Computed values

| compound | symmetry | system | method | surface formation energy [J m⁻²] |
|---|---|---|---|---|
| Cs3ScNb2O8 | P-3m1, trigonal | (01-12) facet | r2SCAN | 0.34 |
| MnFeCoPt | F-43m, cubic | (111) facet | r2SCAN | 2.07 |